Simulation summary

We ran r2SCAN on a MgZnZrO4(0 0 1) slab (space group Imma) (outermost layer Zn, subsurface 2 O, from the bulk band edges) and found that its CBM depth below vacuum is 2.55 eV.
When the (310) surface of SbS2 (space group C2/m) (ending in S over Sb, from the bulk band edges) is calculated with r2SCAN+rVV10, the CBM depth below vacuum is 4.53 eV.
We ran HSE06 on a double perovskite Ba2YSbO6(1 1 1) slab (space group Fm-3m) (outermost layer a half layer of Y, subsurface BaO3, from the bulk band edges) and found that its CBM depth below vacuum is -1.92 eV.
We ran HSE06 on a BaZnF4(0 1 0) slab (space group Cmc21) (outermost layer F, subsurface F and Ba, from the bulk band edges) and found that its CBM depth below vacuum is 1.83 eV.
We ran r2SCAN on a KEuPdO3(1 0 0) slab (space group C2/m) (outermost layer O, subsurface EuO, from the bulk band edges) and found that its CBM depth below vacuum is 3.14 eV.
We ran HSE06 on the (010) surface of InAlS3 (space group Cmc21) (ending in S over S and Al, from the bulk band edges) and found that its CBM depth below vacuum is 4.45 eV.
We ran HSE06 on the (021) surface of C10H8CdCl2N2 (space group Pban) (ending in half a plane of H over 2 C, from the bulk band edges) and found that its CBM depth below vacuum is 3.33 eV.
When an Ag2MgSnSe4(1 0 3) slab (space group I-42m) (outermost layer Se, subsurface Sn, from the bulk band edges) is calculated with r2SCAN+rVV10, the CBM depth below vacuum is 5.16 eV.
We ran HSE06 on a K4CdCl6(01-12) slab (space group R-3c) (outermost layer Cl, subsurface 2 K, from the bulk band edges) and found that its CBM depth below vacuum is 2.27 eV.
When a Cu2Al2Te3S(1 1 0) slab (space group C2) (outermost layer S, subsurface Al, from the bulk band edges) is calculated with r2SCAN+rVV10, the CBM depth below vacuum is 3.72 eV.
When a Be2C(1 1 0) slab (space group Fm-3m) (outermost layer Be2C, subsurface Be2C, from the bulk band edges) is calculated with HSE06, the CBM depth below vacuum is 3.07 eV.
When the (10-1) surface of LaNb3O9 (space group P21/m) (ending in 2 O over La and O, from the bulk band edges) is calculated with r2SCAN, the CBM depth below vacuum is 2.92 eV.